Calculated properties

1. potassium scandium chromium selenide (K3ScCr2Se6) (C2/m, no. 12): DFT (r2SCAN) electric field gradient (EFG) Vzz at scandium nuclei 0.99 ×10²¹ V/m², η of the EFG at Sc 0.09, absolute value of the nuclear quadrupole coupling constant of scandium 5.27 MHz, highest nuclear quadrupole resonance frequency of scandium 1.13 MHz, electric field gradient (EFG) Vzz at chromium nuclei 0.122 ×10²¹ V/m², η of the EFG at Cr 0.23